Q: What does HSEsol give for the (11-20) trigonal Al2 In1 P3 surface (P3m1) (6.0 Å film)?
A: The electron affinity is 4.78 eV.

Q: What does r²SCAN+D4 give for a nanosheet of monoclinic Ga2 In4 S1 Se5 (Cm) (1 layer) (remark: doubtful)?
A: The electron affinity is 4.18 eV.

Q: What does DFT (LDA) give for the (10-10) surface of MgZnSe2 (P63mc) (7.2 Å film)?
A: The electron affinity is 4.44 eV.

Q: What does DFT-PBEsol give for a neutral selenium vacancy defect in a sheet of gallium selenide (under +2% of biaxial strain in its plane, 36-atom cell)?
A: The electron affinity is 4.71 eV.